Computed values

| Compound | Symmetry | System | Method | Remark | Result |
|---|---|---|---|---|---|
| CsH2I | Pmmn, orthorhombic | - | PBEsol | - | theoretical minimum direct band gap 4.334 eV |
| RbCsAg3AuSb2 | Cm, monoclinic | - | HSE06 | doubtful | harmonic average of the effective mass of holes over crystal directions 0.437 m_e |
| Hf3Pt2SSe9 | P3m1 | +1% uniaxial strain along [1-100] | OFR2 | - | theoretical electronic band gap 0.3 eV |
| La2Ag4ZnIn3 | Amm2, orthorhombic | +4.5% shear strain between [100] and [010] | PBEsol | doubtful | mean density of states in a window of roughly ±0.2 eV centred on EF 0.654 states/eV per atom |